DFT results

W4S3Se5 [P3m1], As substituting for Se (site 3 of 5), 1 in 15 | rev-vdW-DF2 (remark: doubtful) | M_tot per cell 0.182 μB | largest local spin magnetic moment μ_spin 0.025 μB
Sn₃SiO₈ [Cmmm], V_Sn× (site 2 of 2), supercell of 24 atoms | PBEsol | M_tot per cell 4 μB | largest local spin magnetic moment μ_spin 0.568 μB
Co₃Ni₃Cd₂N₂ [Pmmm], O_N (next to 4 Co and 2 Ni), O doping level: 25% | HSE06 | M_tot per cell 9.504 μB | largest local spin magnetic moment μ_spin 1.754 μB
willemite-II trisilicon tetranitride, C_N, substituted fraction x = 1/16 | RPBE | M_tot per cell 1 μB | largest local spin magnetic moment μ_spin 0.634 μB
indium(II) telluride [P6₃/mmc], P_Te, substituted fraction x = 1/16 | r2SCAN+D3(BJ) (remark: doubtful: the moment doesn't fit the electron count, so bands are partly filled on this k-mesh) | M_tot per cell 0.556 μB | largest local spin magnetic moment μ_spin 0.064 μB
sanmartinite (zinc tungsten oxide), Fᵢ×, supercell of 24 atoms | PBE | M_tot per cell 1 μB | largest local spin magnetic moment μ_spin 0.630 μB
InAlN₂ [P3m1], V_N× (site 5 of 6), supercell of 36 atoms | PBE+D3(BJ) (remark: doubtful: the moment doesn't fit the electron count, so bands are partly filled on this k-mesh) | M_tot per cell 0.836 μB | largest local spin magnetic moment μ_spin 0.038 μB
Al₄Se₃S [P3m1], Cd_Al (site 4 of 4), substituted fraction x = 1/16 | r2SCAN+D3(BJ)-ATM | M_tot per cell 1 μB | largest local spin magnetic moment μ_spin 0.063 μB